Formula; Space group; Functional; Remark; Result
Pd-Zn-Al compound Pd5ZnAl6; P2/m; r2SCAN; metallic, and in good metals electrons carry most of the heat; "bulk over shear modulus 3.13; longitudinal sound speed 5.52 km/s; transverse sound speed 2.61 km/s; mean sound speed 2.94 km/s; Debye temperature 361 K; minimum lattice thermal conductivity 1.0 W/(m K)"
Ca-Pd-Zn compound Ca3Pd5Zn6; Pmmn; r2SCAN; -; "electrons per atom (filled shells, Pd 4d) 9.6; band centre from the Fermi level (filled shells, Pd 4d) -3.12 eV; electrons per atom (filled shells, Zn 3d) 10; band centre from the Fermi level (filled shells, Zn 3d) -7.37 eV"
calcium tantalum molybdenum oxide Ca2TaMoO6; P2_1/c; r²SCAN+U; -; sizes of spin moments (with spin-orbit coupling, Mo) 1.70 μB
barium palladium oxide BaPdO2; Cmcm; r2SCAN; -; "nearest neighbours (Pd–O) 2.04 Å; nearest neighbours (Ba–O) 2.69 Å"
C9H10BrNO4S; P-1; r²SCAN+rVV10; -; "elastic constant (C44) 6.5 GPa; elastic constant (C55) 8.5 GPa; elastic constant (C66) 7.7 GPa; elastic constant (C14) -1.2 GPa; elastic constant (C15) 1.4 GPa; elastic constant (C16) 2.2 GPa"
rubidium actinium bismuth oxide Rb3AcBi2O6; P-3m1; r2SCAN; -; "nearest neighbours (Bi–O) 2.05 Å; nearest neighbours (Ac–O) 2.48 Å; nearest neighbours (Rb–O) 3.02 Å"
C2H6N4O4PRb; Fdd2; r²SCAN+rVV10 shifted to the HSE06 gap; -; "onset of direct absorption at 1 per μm 7.03 eV; theoretical onset above band gap 0.00 eV; onset of direct absorption at 10 per μm 7.04 eV; direct absorption at 589 nm 0.00 per μm; efficiency of an ideal solar cell 0.5 μm thick by direct absorption 0.0 %"
lanthanum tantalum nitride La4TaN5; I4; r2SCAN; -; "electrons per atom (filled shells, La 5d) 1.6; band centre from the Fermi level (filled shells, La 5d) -2.99 eV; electrons per atom (filled shells, La 4f) 0.2; band centre from the Fermi level (filled shells, La 4f) -2.73 eV; electrons per atom (filled shells, Ta 5d) 2.7; band centre from the Fermi level (filled shells, Ta 5d) -4.33 eV"
La-Ag-In compound La2Ag2In; Cmmm; r2SCAN; -; "field gradient Vzz (La) -6.00 ×10²¹ V/m²; field gradient's asymmetry (La) 0.81; quadrupole coupling size (La) 29.9 MHz; highest NQR line (La) 5.95 MHz; field gradient Vzz (Ag) 10.9 ×10²¹ V/m²; field gradient's asymmetry (Ag) 0.20"
LaAuGa4; P21/m; r2SCAN; -; elastic constant (C46) 0.1 GPa
zirconium tantalum carbide ZrTaC2; P4/mmm; r2SCAN; -; "states at Fermi level with spin-orbit coupling 0.27 per eV per atom; cohesive energy with spin-orbit coupling 7.93 eV/atom"
copper magnesium nickel oxide Cu3MgNi4O12; Im-3; r²SCAN+U; -; "mean Bader charge (Cu) 1.31 e; mean Bader charge (Mg) 1.80 e; mean Bader charge (Ni) 1.52 e; mean Bader charge (O) -0.98 e"